First-principles data

octafluorocyclobutane adsorbed on fluorinated wurtzite ZnO(10-10), with 11.9 F per nm², molecularly adsorbed at 0.75 per nm² by r2SCAN+rVV10 (remark: the surface is metastable, as it has a lower form) -> net Bader charge of the adsorbate -0.02 e, VL shift upon adsorption -0.11 eV
hexagonal TiB2 (space group No. 191), N_{i} center, another low-energy configuration, N with 2 neighboring B, 1.10 Å from the closest B site of the perfect crystal by r²SCAN (remark: rough, from a coarse k-mesh) -> relaxation volume 10.1 Å³